Simulation summary

## Ge0.31Si0.35Se0.34 glass
r2SCAN+rVV10 results
remark: a learned potential made the glass
high-frequency relative permittivity (ε_∞): 11.3
static dielectric constant: 14.8

## SiBOxNy glass (Si:B = 65:35, O:N = 35:65)
r2SCAN+rVV10 results
remark: a learned potential made the glass
high-frequency relative permittivity (ε_∞): 3.28
static dielectric constant: 6.07

## Si0.62La0.38O1.81 glass
r2SCAN+rVV10 results
remark: a learned potential made the glass
high-frequency relative permittivity (ε_∞): 3.04
static dielectric constant: 11.3

## O0.6364Y0.1818Si0.1818 glass
r2SCAN+rVV10 results
remark: a learned potential made the glass
high-frequency relative permittivity (ε_∞): 3.11
static dielectric constant: 11.0